compound	symmetry	theory	remark	net magnetic moment μ [μB per atom]
SrPdCl6	R-3m	r²SCAN+rVV10	-	0.00
ScAl2Si (scandium aluminum silicide)	I4/mmm	r2SCAN meta-GGA	-	0.00
SrSnS2 (strontium tin sulfide)	R-3m	r2SCAN meta-GGA	-	0.00
Li3Ge4Br11	C2/m	r²SCAN+D4	-	0.00
Cs2AsF5	I4mm	r2SCAN meta-GGA	-	0.00
LiTbW2O8	P1	r2SCAN meta-GGA	4f moments left out	0.00
BaEu2SiO5	I4/mcm	r2SCAN meta-GGA	-	1.56
Rb2YF5 (rubidium yttrium fluoride)	Cmcm	r2SCAN meta-GGA	-	0.00
Na6TiSi2O9	Cmc21	r2SCAN meta-GGA	-	0.00
NaCaP	F-43m	r²SCAN+rVV10	-	0.00
PbC4O4	C2/m	r²SCAN+rVV10	-	0.00
Ra2LaI4Br3	P21	r²SCAN+rVV10	-	0.00